Simulation summary

Ca3Ti2O7 (space group I4/mmm) / DFT-r2SCAN / ε_elec from r2SCAN 4.95
AlCdAsSe (space group Pmm2, no. 25) / DFT-r2SCAN / ε_elec from r2SCAN 7.61